DFT results

Formula	Symmetry	Functional	Lattice constant a [Å]	Lattice constant b [Å]	Lattice constant c [Å]	Density [g/cm³]	Mean distance to the nearest neighbour [Å]	experimental value
antimony telluride (Sb2Te3)	Fdd2, no. 43	PBEsol	13.18	13.73	7.063	6.510	2.957	Sb2Te3 (R-3m): density = 6.44 g/cm³ (298 K)